Compound & Space group & System & Theory & Result \\
\hline
TiNb₃Co₇Cu & Cm & - & DFT-LDA & density of states within about 0.4 eV of the Fermi level 1.409 states/eV per atom \\
Mo7Ag & P4/mmm & neutral Ag-on-Mo antisite (site 3 of 3), 32-atom cell & HSE12 & density of states within about 0.4 eV of the Fermi level 0.580 states/eV per atom \\
MoCu₃Se₄ & P4̄3m & Cl_Se, 1 in 16 & DFT (PBEsol) & density of states within about 0.4 eV of the Fermi level 0.753 states/eV per atom \\
Sc₃InO & R3̄m & N_O, 1 in 7 & optPBE-vdW & density of states within about 0.4 eV of the Fermi level 0.678 states/eV per atom \\
Ag₅Te₂Se & C2/c & - & DFT (PBEsol) & density of states within about 0.4 eV of the Fermi level 0.339 states/eV per atom \\
Sc₄PdGa₃ & Pmm2 & Cᵢ×, 32-atom cell & optB88-vdW & density of states within about 0.4 eV of the Fermi level 0.735 states/eV per atom \\
USeTe & Pnma & - & BEEF-vdW & density of states within about 0.4 eV of the Fermi level 1.517 states/eV per atom; spin polarisation near the Fermi level 91.33 %; largest spin moment on one atom 2.175 μB \\
CrPt9Cu2 & P4/mmm & neutral Pt vacancy (site 3 of 4), 48-atom cell & DFT (PBEsol) & density of states within about 0.4 eV of the Fermi level 1.028 states/eV per atom; spin polarisation near the Fermi level 16.57 %; net spin moment of the cell 10.29 μB; largest spin moment on one atom 2.420 μB \\
PdGeTe & P2₁3 & Te_Ge×, 24-atom cell & OFR2 & density of states within about 0.4 eV of the Fermi level 0.340 states/eV per atom \\
Sr₂Rh₄BiSb₃ & C222 & Cd_Sb (5-fold site), 1 in 9 & AM05 & density of states within about 0.4 eV of the Fermi level 0.637 states/eV per atom \\
HfSi₂ & C2/c & Sb_Si (next to 4 Hf and 4 Si), 1 in 20 & HSE06 hybrid DFT & density of states within about 0.4 eV of the Fermi level 0.257 states/eV per atom \\
AuGa₂ & I4/mmm & Cd_Ga, under -1% of biaxial strain in the (001) plane, 1 in 16 & vdW-DF-C09 & density of states within about 0.4 eV of the Fermi level 0.307 states/eV per atom \\
ZrTi3V2C6 & C2/m & Pb substituting for V, 1 in 6 & DFT-LDA & density of states within about 0.4 eV of the Fermi level 0.335 states/eV per atom \\
Hf₂Co₂Zn & Immm & - & WC & density of states within about 0.4 eV of the Fermi level 0.840 states/eV per atom \\
MnPt3 & P63/mmc & Cr substituting for Mn, 25% Cr & HSE06 hybrid DFT & density of states within about 0.4 eV of the Fermi level 0.547 states/eV per atom; spin polarisation near the Fermi level 9.94 %; net spin moment of the cell 21.4 μB; largest spin moment on one atom 4.375 μB \\
Ba4SrB3N6 & Im-3m & - & OFR2 & density of states within about 0.4 eV of the Fermi level 0.466 states/eV per atom \\